| crystal | space group | system | method | remark | ¹⁷⁷Hf Fermi contact hyperfine interaction [MHz] | dipolar ¹⁷⁷Hf hyperfine coupling constant T (A∥ = a_iso + 2T) [MHz] |
|---|---|---|---|---|---|---|
| monoclinic HfO2 | P21/c | Ta on Hf's site next to Zr on Hf's site, charge 0, spin 1/2, about C1 symmetry, nucleus: Hf with 7 O at 2.05 to 2.25 Å, 4.04 Å from the atom with the most spin | r²SCAN on HSE06 geometries | hardly checked against measurements for such a metal; the isotropic part lacks core polarization | 6.49 | 0.56 |